DFT results

Calculations on Mn2Pd3Co4 [No. 12] with PBEsol yield a calculated band gap of 0.00 eV.
Calculations on Hf3Si2GeN8 [Cm] (at 10 GPa) with HSE06 yield a calculated band gap of 1.81 eV.
With TASK, we obtain for HgPb4Se5 [No. 166] a calculated band gap of 0.95 eV.
With optPBE-vdW, we obtain for HgAg4Ge2O7 [No. 9] (remark: doubtful: the gap is so narrow that the bands may be crossed or inverted) a calculated band gap of 0.08 eV.
With HSE06, we obtain for Pd2GdSi2 [No. 139] (under uniaxial strain of -4.5% in the [001] direction) a calculated band gap of 0.00 eV.
Calculations on Hg2PoTe [No. 123] (under uniaxial strain of +3% in the [110] direction) with HSE12 yield a calculated band gap of 0.00 eV.
Calculations on Sn2Cd2PSb3 [No. 5] (-2.4% (001) biaxial strain) with CAM-B3LYP yield a calculated band gap of 2.35 eV.
With DD-RSH-CAM, we obtain for YPb2SbO6 [No. 225] a calculated band gap of 4.44 eV.
Calculations on Sn4Pt3RhLa2 [No. 115] (under 2 GPa pressure) with BLYP yield a calculated band gap of 0.00 eV.
With HSE06, we obtain for tetragonal GaAgS2 (+3.6% (100) biaxial strain) a calculated band gap of 2.17 eV. Experimentally, unstrained GaAgS2 (I-42d) has a band gap of 2.75 eV (298 K).
With M06-2X, we obtain for C5H10N2O6 [No. 4] (under 4 GPa pressure) a calculated band gap of 9.56 eV.
With PBEsol+D3(BJ), we obtain for Mg4In3Ga [P4/mmm] a calculated band gap of 0.00 eV.
With r2SCAN, we obtain for InScLa2O6 [No. 14] (under 9 GPa pressure) a calculated band gap of 4.61 eV.
Calculations on NbHf2AlO8 [No. 119] with LDA yield a calculated band gap of 2.45 eV.
With r²SCAN+D3(BJ), we obtain for C10H6Br6N2O2 [No. 2] a calculated band gap of 2.26 eV.
Calculations on Mg5Eu [No. 191] with HSE06 yield a calculated band gap of 0.00 eV.